Calculated properties

formula	space group	method	remark	enthalpy of formation [eV per atom]	observed
Ni2CoSi6	P-3m1	SCAN	-	-0.4	-
HfGe4SiN8	R3m	r2SCAN meta-GGA	-	-0.4	-
AgCsO2	Pmmm	N12	-	-0.5	-
Al3LiTi2	Cmmm	HSE06 hybrid DFT	doubtful: it includes the strain energy of another functional's geometry	-0.3	-
Mo3Ta2Ti	Cmm2	r2SCAN+SOC	-	0.0	-
AuLuSrSTe2	Cmcm	DFT (PBEsol)	-	-1.3	-
LiCN (lithium cyanide)	R3m	PET-OMat-S (machine-learned potential)	-	-0.3	LiCN (Pnma): formation enthalpy = -121 kJ/mol, or -0.418 eV/atom
HfW2Si6	C222	MS1	-	-0.2	-
CdHgSe2	R3m	DFT (PBEsol)	-	-0.4	-
GaSc3	I4/mmm	DFT (PBEsol)	-	-0.3	-
half-Heusler InLiGe	-	LAK	doubtful: it includes the strain energy of another functional's geometry	-0.3	-
HgAg2GeS3Te	Cm	r2SCAN+D3(BJ)	-	-0.3	-
SrPdZn	P-6m2	DFT (PBEsol)	-	-0.5	-
Co3NbSi4	R3	DFT (PBEsol)	-	-0.5	-
Sn5GeS2Se2Te2	Cm	r2SCAN meta-GGA	-	-0.3	-
CaGeO2S	P4mm	DFT (PBEsol)	-	-1.9	-
SnCa4As	P4/mmm	optB88-vdW	-	-0.9	-
InCd2AgO4	I-42m	r2SCAN meta-GGA	-	-1.1	-
In2ZnLaAl	I4mm	WC	-	-0.4	-
Pd2CaPAs	I4mm	r2SCAN meta-GGA	-	-0.9	-
TiCd2Sn	P4/mmm	PET-OMAD-S (machine-learned potential)	-	-0.1	-
Cs5HBr4	I4/m	DFT (PBEsol)	-	-1.5	-
MoW2Mn6Pt3	C2/m	DFT (PBEsol)	-	-0.1	-
Mg3Rh2Ba	P6/mmm	r2SCAN meta-GGA	-	-0.3	-
Mg5CaP4	P-3m1	PET-MAD-S 1.6 (machine-learned potential)	-	-1.0	-
ZnCu3Ag2	P4/mmm	LAK	doubtful: it includes the strain energy of another functional's geometry	0.1	-
AgLuFr2I3Br3	Fmm2	AM05	doubtful: it includes the strain energy of another functional's geometry	-1.4	-
AlGaHgTe4	I-4	r2SCAN+D3(BJ)	-	-0.4	-
HgCuAgGeTe4	I-4	rev-vdW-DF2	doubtful: it includes the strain energy of another functional's geometry	-0.1	-
Sn4PbSe5	R-3m	rSCAN	doubtful: it includes the strain energy of another functional's geometry	-0.5	-
ReSSe	F-43m	rev-vdW-DF2	-	-0.6	-
Mg4Ba2Se5S	C2	PET-OMat-S (machine-learned potential)	-	-1.5	-